thermal ALD of Ni on Ni(111) from Ni(CH2CHCH2)2, then CH3OH, doses: 10 Pa for 2 s then 100 Pa for 10 s, with 5 s purges
functional: a mean-field microkinetic model on rev-vdW-DF2 (worse than guessing on published processes)
remark: this model missed its lab check; may miss an oxide, with no Hubbard U; the model has no sink for the precursor's carbon, so any that stays limits growth; no growth of Ni, with solid C favoured; that may be false, as this functional puts deposition too far uphill
net number of Ni atoms deposited per unit area per cycle at 100 °C: 0.00 atoms/nm²
net number of Ni atoms deposited per unit area per cycle at 200 °C: 0.085 atoms/nm²

thermal ALD of NiSi with consecutive NiCl2, Si2Cl6 and H2 exposures on Ni/Si-terminated NiSi(010), axis setting b < a < c, doses: 10 Pa for 2 s then 100 Pa for 10 s then 100 Pa for 10 s, with 5 s purges
functional: a mean-field microkinetic model on r2SCAN+rVV10//rev-vdW-DF2 (worse than guessing on published processes)
remark: this model missed its lab check; growth may be false or begin too cold, as the functionals may put it too far downhill; growth from the precursor alone may be false; saturation is unsure, as dense layers rebuild the surface; self-limited growth, off the film's composition; the amount may depend on the film's assumed reach
net number of Ni atoms deposited per unit area per cycle at 200 °C: 7.5 atoms/nm²
net number of Si atoms deposited per unit area per cycle at 200 °C: 3.7 atoms/nm²
net number of Ni atoms deposited per unit area per cycle at 300 °C: 16 atoms/nm²
net number of Si atoms deposited per unit area per cycle at 300 °C: 7.9 atoms/nm²
net number of Ni atoms deposited per unit area per cycle at 400 °C: 19 atoms/nm²
net number of Si atoms deposited per unit area per cycle at 400 °C: 10 atoms/nm²